Task: estimate the transition-state theory on r2SCAN+rVV10 result for H2O adsorbed on a full inhibitor layer of ethanol (bound by EtOH → C2H5O* + ½ H2; 4.7 per nm²) on clean (111) facet of Cu (slab cell with a surface area of 1.48 nm²) (remark: this method missed its lab check on layers' densities and losses; includes a rearrangement of the surface).
Answer: Arrhenius activation energy of molecular desorption (250 °C) 0.45 eV, log10 of the prefactor of molecular desorption in s⁻¹ (250 °C) 16.9, log10 of the rate constant of molecular desorption in s⁻¹ (150 °C) 11.5 and log10 of the rate constant of molecular desorption in s⁻¹ (250 °C) 12.5

Q: What does ωB97X-D3(BJ) give for the product complex of the gas-phase protolysis CoCp2 + HCOOH → Co(HCOO)Cp + CpH (2S+1 = 2)?
A: The entropy at 298 K and 1 bar relative to the separated reactants is -161.8 J/(mol K), the total Hirshfeld charge on the first reactant's atoms is 0.33 e and the net spin population on the first reactant's atoms is 0.98.